Computed values

| formula | case | functional | remark | result |
|---|---|---|---|---|
| GaN(112̄0), otherwise clean | reaction N2H4(g) + H* → N2H3* + H2(g) (exchange with a surface group; the molecule's H atom bonds to the surface group's H atom, and the rest of the molecule stays on the surface) at a surface Ga atom, 1.14 nm² cell | transition-state theory on r2SCAN+rVV10 | not checked against measurements | base-10 logarithm of the forward reaction rate (s⁻¹ per vacant site) for the gaseous reactant at 1 Torr and 700 °C 3.2; base-10 logarithm of the forward reaction rate (s⁻¹ per vacant site) for the gaseous reactant at 1 Torr and 900 °C 2.9; base-10 logarithm of the forward reaction rate (s⁻¹ per vacant site) for the gaseous reactant at 1 Torr and 1100 °C 2.8; log10 of the rate constant (s⁻¹) for reaction from the adsorbed state at 700 °C 4.7; log10 of the rate constant (s⁻¹) for reaction from the adsorbed state at 900 °C 6.1; log10 of the rate constant (s⁻¹) for reaction from the adsorbed state at 1100 °C 7.1 |
| fluorinated monoclinic HfO2(-111), with 18.3 F per nm² | ligand transfer F* + CCl4 → Cl* + CFCl3, which hands Cl to a top Hf atom (originally bonded to 5 F and 3 O), 1.31 nm² cell | transition-state theory on r2SCAN+rVV10 | this method missed its lab check on barriers; a lower path may exist; the products lie above the transition state; the starting site has a lower form; the surface is metastable, as it has a lower form | log10 of the rate per vacant site in s⁻¹ for barrier crossing from the gas phase, 1 Torr and 150 °C -5.8; log10 of the rate per vacant site in s⁻¹ for barrier crossing from the gas phase, 1 Torr and 250 °C -4.4; log10 of the rate per vacant site in s⁻¹ for barrier crossing from the gas phase, 1 Torr and 350 °C -3.4; log10 of the rate constant (s⁻¹) from the adsorbed state at 150 °C -0.1; log10 of the rate constant (s⁻¹) from the adsorbed state at 250 °C 2.3; log10 of the rate constant (s⁻¹) from the adsorbed state at 350 °C 3.8 |
| glassy AlOF | ligand transfer F* + SiHCl(CH3)2 → H* + SiFCl(CH3)2, which hands H to a top Al atom (originally bonded to 4 F and 2 O), 1.39 nm² cell | transition-state theory on RPBE//r2SCAN+rVV10 | r2SCAN+rVV10 missed its lab check on barriers; a lower path may exist; one site of one small amorphous model; the barrier may be largely the molecule's release from another site; the starting site has a lower form | log10 of the rate per vacant site in s⁻¹ for barrier crossing from the gas phase, 1 Torr and 150 °C -24.1; log10 of the rate per vacant site in s⁻¹ for barrier crossing from the gas phase, 1 Torr and 250 °C -19.6; log10 of the rate per vacant site in s⁻¹ for barrier crossing from the gas phase, 1 Torr and 350 °C -16.5 |
| Si₃N₄ (amorphous, surface F: 4.3 nm⁻², surface NH: 4.3 nm⁻²) | etch step H(g) → H (on the site's neighbour N), with the surface's Si-N parted (the first reaction of H• near the Si-N back bond of (*N)2SiF2; once the site has reacted with 1 HF), near the site: one N that starts bonded to Si at 1.72, Si at 1.74 and Si at 1.77 Å, 1.16 nm² cell | transition-state theory on RPBE//r2SCAN+rVV10 | r2SCAN+rVV10 missed its lab check on barriers; another bond may react more easily; its edge-sharing tetrahedra may be unusually reactive; one patch of a glass that a learned potential made; one site of one small amorphous model; semilocal DFT tends to lower or remove radicals' barriers; the surface is metastable, as it has a lower form | base-10 logarithm of the reaction rate in s⁻¹ per unoccupied site, starting from the gaseous reactant at 1 Torr and 25 °C -4.8; base-10 logarithm of the reaction rate in s⁻¹ per unoccupied site, starting from the gaseous reactant at 1 Torr and 250 °C -0.7; base-10 logarithm of the reaction rate in s⁻¹ per unoccupied site, starting from the gaseous reactant at 1 Torr and 600 °C 1.5 |